DFT results

Within r2SCAN+rVV10 shifted to the HSE06 gap, TlPuBr₅ [C2/c, No. 15] is found to have a refractive index at long wavelengths of 2.14, an electronic permittivity of 4.56, a refractive index at 589 nm of 2.49, a birefringence at long wavelengths of 0.118, a birefringence at 589 nm of 0.185 and an onset of direct absorption at 1 per μm of 1.82 eV.
Within r2SCAN+rVV10, K₂Zn₂BiAs [P-6m2, No. 187] is found to have a mean Bader charge (K) of 0.77 e, a mean Bader charge (Zn) of 0.23 e, a mean Bader charge (Bi) of -0.86 e and a mean Bader charge (As) of -1.14 e.
Rb₃Co₂PaO₆ [C2/m, No. 12] was studied in r2SCAN+U, where its hole mass (at 6° from a) equals 2.7 m_e, its hole mass (along b) equals 3.1 m_e and its hole mass (at 6° from the normal to the ab plane) equals 7.5 m_e.
Within r2SCAN, Hf₃Ru₂Zn [P4/mmm, No. 123] (remark: metallic, and in good metals electrons carry most of the heat) is found to have a bulk over shear modulus of 1.90, a longitudinal sound speed of 4.78 km/s, a transverse sound speed of 2.66 km/s, a mean sound speed of 2.96 km/s, a Debye temperature of 342 K and a minimum lattice thermal conductivity of 0.85 W/(m K).